{"formula": "Si₀.₅Ge₀.₅(100)-(2×1) with one H per dimer atom and 4.9 Cl per nm² substituted for H", "case": "recoil ejection of GeCl from the surface, GeCl pushed outward along the surface normal as a whole, 2 Ge-Ge and 1 Ge-Si bonds to the substrate, Ge 2.06 Å under the highest atom, 1.22 nm² surface cell, 0 K", "xc": "r2SCAN+rVV10 on r2SCAN geometries", "remark": "not checked against measurements", "E_removal (neutral GeCl to infinite separation, unrelaxed) [eV]": 5.36}
{"formula": "surface obtained by adding 1.7 HBr units per nm² to clean Si(100) with p(2×2) dimer buckling", "case": "recoil ejection of SiBr from the surface, T = 0 K, supercell area 1.18 nm², outward normal recoil of the whole SiBr species, with its Si atom 2.08 Å deeper than the topmost atom and 3 Si–Si bonds to the surface", "xc": "r2SCAN+rVV10 on r2SCAN geometries", "remark": "the same calculation in r2SCAN missed its lab check on differences between elements' cohesive energies", "E_removal (neutral SiBr to infinite separation, unrelaxed) [eV]": 6.60}